Calculated properties

Pb7O4(BO3)Br3 (space group C2/c), on the r2SCAN structure
functional: r²SCAN0
calculated bandgap energy: 3.79 eV

dicalcium cuprate (space group Immm)
functional: HSEsol
isotropic shear modulus: 74.6 GPa
E_iso: 188 GPa
isotropic Poisson's ratio: 0.261
elastic tensor component C11: 201 GPa
elastic tensor component C12: 39.8 GPa
elastic tensor component C13: 49.2 GPa